First-principles data

| formula | symmetry | case | theory | result |
|---|---|---|---|---|
| V3Cr4 | R-3 | vanadium-site tin, substitution level 1/12 | r2SCAN | lattice constant a 10.88 Å; c lattice constant 5.029 Å; average bond length at the dopant site (8 nearest neighbors) 2.612 Å; relative change in mean atomic volume 2.327 % |
| InGa4As4Sb | Cm | (010) surface plane, film 6.2 angstroms in thickness | HISS | valence band maximum below the vacuum level 5.50 eV |